First-principles data

- monoclinic zirconium(IV) oxide, substitutional scandium on the zirconium site next to substitutional niobium on the zirconium site, charge +1, spin 1/2, about C1 symmetry, nucleus: O with 3 Zr at 2.06 to 2.23 Å, 2.61 Å from the atom with the most spin: r2SCAN on HSE06 geometries (remark: a lower, rearranged state exists) e²qQ/h for ¹⁷O -2.07 MHz, ∫(ρ↑ − ρ↓) dV over the atom's Voronoi cell 0.103 electrons
- corundum (aluminum(III) oxide), substitutional zirconium on the aluminum site next to substitutional carbon on the aluminum site, charge +1, spin 1/2, about C3 symmetry, nucleus: O with 2 Al at 1.77 to 1.80 Å and 1 Zr at 2.00 Å, 2.66 Å from the atom with the most spin, mean of 3 alike: r2SCAN on HSE06 geometries (remark: this charge is never the stable one) e²qQ/h for ¹⁷O -2.93 MHz, ∫(ρ↑ − ρ↓) dV over the atom's Voronoi cell 0.021 electrons
- rock-salt magnesium monoxide, substitutional nitrogen on the oxygen site next to substitutional lithium on the magnesium site, charge +3, spin 1/2, about Cs symmetry, nucleus: O with 6 Mg at 2.09 to 2.15 Å, 2.56 Å from the atom with the most spin: r2SCAN on HSE06 geometries e²qQ/h for ¹⁷O 0.92 MHz, ∫(ρ↑ − ρ↓) dV over the atom's Voronoi cell 0.029 electrons
- m-hafnium(IV) oxide, substitutional zirconium on the hafnium site next to substitutional lanthanum on the hafnium site, charge +2, spin 3/2, about C1 symmetry, nucleus: O with 1 O at 2.10 Å and 4 Hf at 2.20 to 2.45 Å, 8.04 Å from the atom with the most spin: r2SCAN on HSE06 geometries e²qQ/h for ¹⁷O -6.48 MHz, ∫(ρ↑ − ρ↓) dV over the atom's Voronoi cell 0.420 electrons
- HfZrO4 (Pc), Mg on Hf's site next to a vacancy of O, polar orthorhombic phase, Hf and Zr in alternate (001) planes, charge +1, spin 1/2, on the O site with 2 Hf and 1 Zr at a mean 2.11 Å, about C1 symmetry, nucleus: O with 2 Hf at 2.15 to 2.22 Å and 2 Zr at 2.20 to 2.22 Å, 2.73 Å from the atom with the most spin: r2SCAN on HSE06 geometries (remark: this charge is never the stable one) e²qQ/h for ¹⁷O -1.65 MHz, ∫(ρ↑ − ρ↓) dV over the atom's Voronoi cell 0.020 electrons
- beta-Ga2O3 (C2/m), Al on Ga's site next to Li on Ga's site, charge +1, spin 3/2, on the Ga site with 4 O at a mean 1.84 Å and the Ga site with 6 O at a mean 2.00 Å, about C1 symmetry, nucleus: O with 3 Ga at 1.85 to 2.01 Å, 4.93 Å from the atom with the most spin: r2SCAN on HSE06 geometries (remark: the ground state is unsure) e²qQ/h for ¹⁷O 2.57 MHz, ∫(ρ↑ − ρ↓) dV over the atom's Voronoi cell 0.172 electrons
- hexagonal lanthanum sesquioxide, substitutional zirconium on the lanthanum site next to substitutional hafnium on the lanthanum site, charge +1, spin 1/2, about Cs symmetry, nucleus: O with 1 Zr at 2.07 Å and 3 La at 2.40 to 2.44 Å, 2.07 Å from the atom with the most spin, mean of 2 alike: PBEsol on HSE06 geometries (remark: this charge is never the stable one; the sign means little, as η is near 1) e²qQ/h for ¹⁷O -0.52 MHz
- α-quartz silicon(IV) oxide (P3_221), lithium interstitial next to substitutional zirconium on the silicon site, charge 0, spin 1/2, about C2 symmetry, nucleus: O with 2 Si at 1.61 Å, 3.39 Å from the atom with the most spin, mean of 2 alike: r2SCAN on HSE06 geometries e²qQ/h for ¹⁷O -5.27 MHz, ∫(ρ↑ − ρ↓) dV over the atom's Voronoi cell 0.031 electrons